Calculated properties

1. rutile GeO2, Cr replacing Ge (Cr_Ge), charge -1, spin 3/2, about D2h symmetry, nucleus: Ge with 6 O at 1.84 to 1.92 Å, 3.43 Å from the atom with the most spin, mean of 4 alike: r2SCAN on HSE06 geometries CQ(⁷³Ge) 23.2 MHz, net unpaired spin inside the atomic Voronoi polyhedron 0.002 electrons
2. wurtzite AlN in P63mc, Ca on Al's site next to interstitial H, in its lowest form at each charge: DD-r2SCAN (remark: not checked against measurements) lowest of the three principal elastic dipole components, charge +1, Fermi level pinned to the VBM (positive = lattice dilation) 16.8 eV, intermediate principal value of the force dipole tensor (elastic dipole, positive for dilation of the crystal) in the +1 charge state, EF at the valence band top 17.2 eV, P_max(q = +1, EF = E_VBM), largest eigenvalue of the elastic dipole tensor (positive = expansion) 22.6 eV
3. interstitial molecular N2 in amorphous indium gallium oxide (In:Ga = 3:1), mean over sites beside voids: HISS + transition-state theory with r2SCAN prefactors (remark: a learned potential made the glass; not checked against measurements; a lower hop is often missed; one hop doesn't show how mobile it is) log10 of the per-second rate of N2 relocation over the lowest barrier, 0 charge state, 100 °C -12.7, log10 of the per-second rate of N2 relocation over the lowest barrier, 0 charge state, 250 °C -5.5, log10 of the per-second rate of N2 relocation over the lowest barrier, 0 charge state, 400 °C -1.5
4. In-Ga-O in the amorphous phase (In:Ga at. ratio 1:2), defect-free: r²SCAN (remark: such values missed their lab check; a learned potential made the glass) average magnitude of the ¹⁷O quadrupole coupling constant C_Q (mean of 8 melt-quenched structures) 4.50 MHz, mean absolute C_Q(¹⁷O), min. of 8 quenched samples 4.30 MHz, average absolute oxygen-17 quadrupole coupling constant C_Q (largest of 8 quenched samples) 4.81 MHz, 1σ configurational spread of the mean ¹⁷O quadrupole coupling magnitude C_Q among 8 quenched configurations 0.17 MHz, mean size of the quadrupole coupling C_Q of ⁷¹Ga, mean over 8 quenched samples 17.0 MHz, average magnitude of the ⁷¹Ga quadrupole coupling constant C_Q, minimum of 8 quenched samples 15.9 MHz
5. hydroxylated hexagonal La2O3(0001), with 10.0 OH per nm², C atom (in C4H12N2Zr; bonded to 3 H and N; one of 4 alike) of the adsorbed product of the step O-H* + O-Zr(NMe2)3* → (O)2Zr(NMe2)2* + HNMe2 (earlier: Zr(NMe2)4 binds at O-H and loses NMe2 as HNMe2), coverage 0.83 per nm²: HSE06 ΔSCF on r2SCAN+rVV10 geometries (remark: not checked against measurements; one of several forms of this termination; the surface is metastable, as it has a lower form; the product may have lower forms; a little less sure, as it converged slowly) C 1s core-level shift (CLS) vs. gas-phase Zr(NMe2)4 C bonded to 3 H and N, mean of 8 alike atoms -1.74 eV
6. gas-phase ligand exchange SiH(CH3)3 + Si(CH3)3(N(CH3)2) → SiH(CH3)2(N(CH3)2) + Si(CH3)4: PW6B95-D3(BJ)//ωB97X-D3(BJ) (remark: not checked against measurements) enthalpy of activation at 298 K (singlet pathway, from separated reactants) 217.9 kJ/mol
7. the gas-phase ion-pair formation e⁻ + Ti(C5Me5)H3 → TiH3⁻ + C5Me5⁺ + e⁻: PBE0-D3(BJ)//ωB97X-D3(BJ) (remark: not checked against measurements) thermodynamic energy threshold E_thr at 0 K 9.35 eV
8. an extra Y atom in porous organosilicate glass (SiCOH) with two methyl groups to three Si, charge +1, mean over cells: r²SCAN (remark: not checked against measurements; the glass is a bond-switching model; a saddle is unconfirmed; a lower path may be missing) activation barrier for moving 10 Å from the ground-state site 5.09 eV
9. HfZrO4 in Cmmm, Rh on Hf's site: r2SCAN with HSE06 band edges (remark: less sure for a partly filled d or f shell; the host's gap may be too narrow) (2+/+) charge transition level above the VBM 0.61 eV, (2+/+) charge transition level below the CBM 4.69 eV, (+/0) charge transition level above the VBM 1.27 eV, donor ionization energy (+/0) 4.03 eV, acceptor ionization energy (0/-) 1.89 eV, (0/-) charge transition level below the CBM 3.41 eV
10. BP in F-43m, No. 216, Cu interstitial at the B-core 30° Shockley partial dislocation, Burgers vector 1/6⟨112⟩, line along ⟨110⟩, glide plane (111), core structure: glide set, with its core atoms paired along the line, one defect per 12.8 Å of line: r²SCAN shortest bond length of Cu at the dislocation core in the +1 charge state 2.22 Å, net atomic charge of Cu at the dislocation core from Löwdin population analysis, charge state +1 0.89 e, separation between the most favourable binding site and the centre of the dislocation core in charge state +1 0.7 Å, excess Voronoi cell volume in the defect-free core at its preferred segregation site (charge state +1) 3.0 %
11. gas-phase ion-pair formation e⁻ + YCl3(PMe3) → YCl3⁻ + PMe3⁺ + e⁻: PBE0-D3(BJ)//ωB97X-D3(BJ) (remark: not checked against measurements) thermodynamic energy threshold E_thr at 0 K 7.58 eV
12. BAs (F-43m) with Si on 6.25% of the B sites (2.3×10²¹ cm⁻³), periodic array of neutral dopants, at the undoped r2SCAN lattice, no spin-orbit coupling: HSE06 on r2SCAN geometries (remark: this method missed its lab check) theoretical electron-induced band gap change in the pristine host (jellium model, equal carrier density) -0.066 eV, optical mass of the pristine host at the same free-electron density with compensating jellium 0.386 m0, unscreened free-carrier plasma energy of the undoped crystal with as many electrons and a uniform neutralising background 2.86 eV